formula; case; method; remark; shift of the vacuum level from the unmodified surface (against the potential deep in the slab) [eV]
F-exchanged Si(100)-(2×1):H (one H per dimer atom) with 1.7 H per nm² converted to F; 1.18 nm^2 surface supercell; rev-vdW-DF2//r2SCAN+rVV10; r2SCAN+rVV10 missed its lab check on level shifts; 0.37
a-HfO₂ surface prepared with 6.7 OH per nm² and then dosed to an uptake of 3.3 HCl per nm²; 1.20 nm^2 surface supercell; r2SCAN+rVV10; "a rebuilt layer, which a real surface needn't reach; one patch of a glass that a learned potential made"; 0.86
α-cristobalite SiO2(101) with 4.9 single silanols per nm², after adsorbing 3.7 HCl per nm²; 1.63 nm² cell; rev-vdW-DF2//r2SCAN+rVV10; -; 1.00